| Formula | Symmetry | Case | Functional | Density of electronic states g(E) within roughly 0.4 eV on either side of the Fermi level [states/eV per atom] |
|---|---|---|---|---|
| tetragonal SrZrPd₂ | P4/mmm, tetragonal | neutral strontium monovacancy (V_{Sr}), 32-atom cell | DFT (PBEsol) | 0.608 |